| compound | symmetry | system | method | remark | result |
|---|---|---|---|---|---|
| hydroxylated m-HfO2(-111) slab with 2.3 singly coordinated and 2.3 bridge-bonded OH groups per nm² of surface | - | O atom (bonded to C and Hf, and to Hf of the surface; one of 2 alike) of intact adsorbed Hf(OtBu)4, at a coverage of 0.57/nm² | r2SCAN on r2SCAN+rVV10 geometries | - | ground-state q_Bader(O) -1.23 e; q_Bader(O) with the core hole (hole charge included) -0.74 e; screening electrons gained by the adsorbate with the core hole (Bader count, which overstates charge transfer) 0.19; full span of initial-state O 1s XPS shifts within the set of like atoms (highest − lowest) 0.06 eV |
| Si3H8(ads) → SiH3SiH2SiH2(ads) + H(ads) on NbSi2(10-12) (Si termination, F precoverage 16.3 nm⁻²) | - | 1.53 nm² surface supercell | rev-vdW-DF2 | this method missed its lab check on clean surfaces' barriers; the layer has a lower arrangement that the search missed; the barrier may be far too high, as the path may not begin at the reactant's lowest pose; the surface itself rearranges; counts from the reactant's rearranged layer; the top may be too high, as its layer is in a higher form than the reactant's; may include a further rebuilding of the surface; it binds differently on the clean surface | change in apparent activation energy relative to the clean surface, both measured from the gas phase 3.22 eV |
| alpha-quartz SiO2 | No. 154 | C-on-O substitution neighboring a C-on-O substitution, lowest-energy structure taken separately for each charge | DD-r2SCAN | depends on the cell's size; not checked against measurements | lowest eigenvalue of the elastic dipole tensor in charge state 0 (positive for lattice expansion) -10.6 eV; P_2 (q = 0), elastic dipole tensor eigenvalue with P_1 ≤ P_2 ≤ P_3 (positive for expansion) 0.0 eV; maximum eigenvalue of the elastic dipole tensor P_ij for q = 0 (positive = expansive) 2.1 eV |
| amorphous InGaZnO4 cooled from the melt at 270 K/ps | - | O atom (neighbours Ga at 1.84 Å (which has 4 O), In at 2.12 Å (4 O), In at 2.16 Å (5 O)), quenched, defect-free, sample ID 7, 1 eV broadening applied, energy calibrant: measured ZnO peak | LAK with a full core hole on r2SCAN geometries | such values missed their lab check; a learned potential made the glass | O K-edge XANES peak energy (peak 5 of 5) 546.4 eV |
| reactant complex of the gas-phase abstraction Ir(acac)(CO)2 + F → Ir(CH3C(O)CHC(CH2)O)(CO)2 + HF | - | doublet; acac: acetylacetonate | PW6B95-D3(BJ)//ωB97X-D3(BJ) | not checked against measurements | enthalpy relative to the separated reactants at 298 K -200.6 kJ/mol |
| monoclinic ZrO2 | No. 14 | C-on-O substitution neighboring an Y-on-Zr substitution, charge +2, spin 1/2, on the O site with 3 Zr at a mean 2.09 Å, about C1 symmetry, nucleus: C with 2 O at 1.37 to 1.40 Å, 2 Zr at 2.31 to 2.54 Å and 1 Y at 2.67 Å, part of the defect and with the most spin | DD-PBE0 on HSE06 geometries | - | ¹³C Fermi contact term a 73.8 MHz; b(¹³C) (where A∥ = a + 2b) 54.9 MHz; N↑ − N↓ in the atom's Voronoi cell 0.506 electrons |
| solid Os2(C5H4Me)2(CO)4 | - | molecular crystal, space group P21/c, Z = 2 in the primitive cell, hypothetical structure based on the Ru analogue | rev-vdW-DF2 | - | ⟨Os–C⟩ 2.185 Å; mean Os···Os distance of bridged pairs 2.764 Å; minimum intermolecular C–H distance 2.57 Å; minimum intermolecular O–H distance 2.31 Å; shortest intermolecular d(C···C) 3.47 Å |
| vacant O site near the boundary between Al2O3 and GaN(0001) | - | 2.9 Å into the amorphous Al2O3 from interface 2, the N face, (000-1), of GaN against Al2O3, total charge +1, reaction: H in the O vacancy → the vacancy + H on a nearby anion | r2SCAN | one path at one site in one model; not checked against measurements | forward activation energy 2.37 eV |
| anatase TiO2 | - | vanadium-on-Ti substitution, charge -1, spin 1, about C2v symmetry, nucleus: Ti with 6 O at 1.93 to 2.01 Å, 3.0 Å from the atom with the most spin, mean of 2 alike | r2SCAN on HSE06 geometries | - | N↑ − N↓ in the atom's Voronoi cell 0.012 electrons |
| reaction Ru(cymene)(tmm)* → Ru(CH2C(CH)CH2)(cymene)* + H* on Ru(0001) precovered with 1.9 tmm per nm² | - | 1.59 nm² cell, cymene: p-cymene, tmm: trimethylenemethane | harmonic transition-state theory on r2SCAN+rVV10//rev-vdW-DF2 | the same calculation in rev-vdW-DF2 missed its lab check on clean surfaces' barriers; the barrier may be too low, as DFT didn't follow the whole path; may be too fast, as any rise to the separated fragments isn't counted | log10(k_f/s⁻¹) at 200 °C 11.7; log10(k_f/s⁻¹) at 300 °C 11.7; log10(k_f/s⁻¹) at 400 °C 11.7 |
| protonolysis reaction SiHI2NH2(g) + NH3(g) → SiI2(NH2)2(g) + H2(g) | - | - | ωB97X-D3(BJ) | - | internuclear separation of the reacting Si–H bond in the first reactant 1.47 Å; Si-H Mayer BO (reacting bond, reactant 1) 0.95; atomic charge of Si in the first reactant from Hirshfeld population analysis 0.30 e; second reactant's reacting H–N bond length 1.01 Å; MBO of the reacting H–N bond in reactant 2 1.00 |
| gas-phase ligand exchange Rh(hfac)(CO)2 + SiH2I2 → RhI(CO)2 + SiH2IOC(CF3)(CHC(CF3)(O)) | - | hfac: hexafluoroacetylacetonate | r2SCAN-D4//ωB97X-D3(BJ) | not checked against measurements | molar reaction enthalpy Δ_rH at T = 298 K 81.8 kJ/mol |
| Be-doped GaP (F-43m, 3.9×10²⁰ cm⁻³, 1.56% of Ga sites substituted) | - | periodically repeated neutral dopants, lattice constants fixed at the undoped r2SCAN values, no SOC | r2SCAN | not checked against measurements | Fermi-surface band velocity as a fraction of the undoped band's, corrected for folding by the dopant superlattice 0.99; unfolded spectral weight at the Fermi wave vector k_F 99 %; Be-projected weight of the band at E_F 0.4 %; replaced-atom character of the undoped band at the Fermi surface 0.4 % |
| Ta | No. 229 | randomly distributed substitutional Ag on Ta sites, c = 6.0/100 per lattice site | r2SCAN on PBEsol geometries | - | density of states at the Fermi level 1.0 states/(eV atom) |
| isolated Au adatom on Hf(0001) | - | - | r2SCAN+rVV10 | this method missed its lab check on metal adatoms; the program warned about an electronic state; the slab's magnetism may be an artefact | adatom adsorption energy E_ads (gas-phase atom as zero, negative if bound) -4.885 eV |
| gaseous TiF4(PH3) | - | name: tetrafluoro(phosphine)titanium | CCSD(T)//ωB97X-D3(BJ) | not checked against measurements; a large triples correction | anion vertical detachment energy (anion consists of loosely bound fragments) 2.82 eV |
| substitutional arsenic on the silicon site in the vicinity of the polar-face 4H-SiC/SiO2 interface | - | 2.5 Å into the amorphous SiO2 from interface 2, the C face, (000-1), of 4H-SiC against SiO2, at a site bonded to 1 C + 3 O | HSE06 | one site in one model; this method missed its lab check | isotropic C-13 HFC of the atom with the most spin, q = 0 108.0 MHz |
| gas-phase protolysis Pt(CH3)2(cod) + HN(CH3)2 → Pt(N(CH3)2)(CH3)(cod) + CH4 | - | cod: 1,5-cyclooctadiene | PW6B95-D3(BJ)//ωB97X-D3(BJ) | the same calculation in ωB97M-V missed its lab check on activation energies | H(TS) − H(separated reactants) at 298 K on the singlet (S = 0) surface 153.8 kJ/mol |
| amorphous oxide of Ga and Zn in the atomic ratio 1:2 | - | O atom (neighbours Zn at 1.95 Å (which has 4 O), Zn at 1.98 Å (3 O), Ga at 2.00 Å (4 O), Zn at 2.10 Å (4 O); 2.28 Å from the defect) at an O vacancy (charge 0; the missing O was bonded to 2 Ga and 2 Zn; nearest metals Ga at 1.5 Å, Zn at 1.5 Å, Ga at 1.9 Å, Zn at 2.9 Å and Ga at 3.5 Å) | LAK with a full core hole on r2SCAN geometries | such values missed their lab check; a learned potential made the glass | O K-edge XAS onset shift vs. the same atom in the defect-free structure -0.36 eV; centre-of-gravity shift of the O K-edge absorption spectrum with respect to the same atom in the defect-free cell -0.09 eV |
| inward hopping of F at the W (100) facet | - | F coverage 1.2 atoms/nm², from the most stable surface site to the most stable subsurface site up to 2.15 Å deep | r2SCAN+rVV10 on rescaled rev-vdW-DF2 geometries | not checked against measurements | overall barrier height excluding zero-point energy 7.11 eV |
| adatom of H on free-standing monolayer WSe2 (2H) under 2% biaxial compression | - | - | rev-vdW-DF2 | the same atoms are lower as another defect; such values missed their lab check | charge-state transition level (+/0) referenced to the VBM 0.55 eV; charge-state transition level (+/0) under the CBM 1.00 eV; (+1/0) transition level referenced to vacuum -4.69 eV; charge-state transition level (0/-) referenced to the VBM 1.24 eV; charge-state transition level (0/-) under the CBM 0.31 eV; (0/-1) transition level referenced to vacuum -4.00 eV |
| reaction Ni(Me-amd)2(g) + 7 CH3CH2OH(g) → Ni(s) + 7 CH2CHOH(g) + 2 N2(g) + 8 CH4(g) | - | Me-amd: N,N'-dimethylacetamidinate | CCSD(T) with measured sublimation enthalpies | - | Δ_rH(298 K) 0.71 eV |
| m-WO3(001), clean before modification, with 1.8 O nm⁻² converted to 2 F each | - | reaction O(surface) + F2(g) → 2 F(surface) + 1/2 O2(g), surface unit cell of 1.08 nm² | RPBE//r2SCAN+rVV10 | not checked against measurements | integral reaction energy at this coverage, averaged from zero coverage -3.13 eV |
| the gas-phase dissociation Hf(NMe2)3(OAc) → Hf(NMe2)2(OAc) + NMe2 | - | - | PBE0-D3(BJ)//ωB97X-D3(BJ) | not checked against measurements | 0 K bond dissociation energy 4.02 eV |
| amorphous In-Ga oxide (In:Ga = 2:1) | - | O atom (bonded to 1 In and 2 Ga; 2.91 Å from the defect) at an O vacancy (charge 0; the missing O was bonded to 2 In and 2 Ga; nearest metals Ga at 1.6 Å, In at 2.1 Å, Ga at 2.2 Å, In at 2.4 Å and Ga at 3.4 Å) | LAK on r2SCAN geometries | such values missed their lab check; a learned potential made the glass; the structure isn't a minimum in HSE06 | nuclear quadrupole coupling constant C_Q of ¹⁷O 5.94 MHz |
| initially bare HfN(100), after adsorbing 19.6 F per nm² | - | removal of one surface atom as HfF4(g), 0.81 nm² cell | rev-vdW-DF2//r2SCAN+rVV10 | not checked against measurements; a rebuilt layer, which a real surface needn't reach; an upper bound; the slab may be too thin | ΔE_rem (minimum over sites found, any ligands supplied by the surface) 3.71 eV |
| the gas-phase dissociative electron attachment e⁻ + P(SiMe3)Cl2 → PCl2⁻ + SiMe3 | - | - | PBE0-D3(BJ)//ωB97X-D3(BJ) | not checked against measurements | thermochemical onset at 0 K 1.33 eV |
| H-terminated Ge(001)-(2×1) except at the reaction site | - | reaction Si3H8(g) → Si2H5* + SiH3* (dissociative adsorption; Si2H5 goes to the Ge atom and SiH3 to the Sn atom) at the two atoms of one dimer (bare Ge and bare Sn), surface cell area 2.56 nm² | r2SCAN+rVV10 | - | d(Si–Ge) at the TS (bond formed) 2.83 Å; d(Si–Sn) at the TS (bond formed) 3.57 Å; TS bond length of the Si–Si bond that is cleaved 2.47 Å; lower bound on ν‡ (imaginary mode, absolute value) 87 cm^-1 |
| amorphous Al2O3 with 7.2 F per nm² | - | etch step *AlF + *O + HF(g) + HF(g) → *AlF-F + *O-H + HF(g) (HF splitting its H-F bond over AlF and O, with a second HF as the proton's relay), at a site with one Al that starts bonded to F at 1.78, O at 1.80, O at 1.88, O at 1.88 and O at 1.88 Å, 1.11 nm² cell | HSE06-D3(BJ)//r2SCAN+rVV10 | not checked against measurements; one patch of a glass that a learned potential made; one site of one small amorphous model; the surface is metastable, as it has a lower form | energy of co-adsorption of both molecules prior to reaction (exothermic negative) -1.98 eV; energy of reaction for infinitely separated reactants and products -0.94 eV; final-state energy relative to the separated reactants (products still adsorbed) -1.76 eV |
| Ir(C2H4)Cp adsorbed on Ir(211) precovered with 4.4 CO per nm² | - | 1.82 nm² surface supercell | optB88-vdW//rev-vdW-DF2 | the same calculation in rev-vdW-DF2 missed its lab check on clean surfaces; the clean surface's cell may differ in width | adsorption energy penalty vs. the clean surface (positive = weaker binding) 0.35 eV |
| amorphous Si3N4 surface with 4.3 F/nm² and 4.3 NH/nm² | - | etch step (*N)2(*NH)SiF + H2O(g) → (*N)(*NH)SiF(OH) + *NH (H2O breaking the Si-N back bond (to *N)), Si center, neighbors before reaction F (1.59 Å), N (1.69 Å), N (1.80 Å) and N (1.84 Å), scission of the 1.84 Å bond, 1.16 nm² cell | HSE06-D3(BJ)//r2SCAN+rVV10 | not checked against measurements; its edge-sharing tetrahedra may be unusually reactive; one patch of a glass that a learned potential made; one site of one small amorphous model; the surface is metastable, as it has a lower form | E(product) − E(separated reactants) -1.97 eV |
| bare Rh(111) | - | surface Rh atom (bonded to 9 Rh, and to Mo of the adsorbate; level with the adsorbate-free surface's top heavy atom) beside intact adsorbed MoOCl4, coverage 1.01 per nm² | r2SCAN+rVV10 | at best metastable, as a reacted form is lower | lower end of the Rh–Rh bond-length range 2.63 Å; largest bonded Rh–Rh distance 2.71 Å; Rh–Mo bond length to the adsorbate 2.68 Å |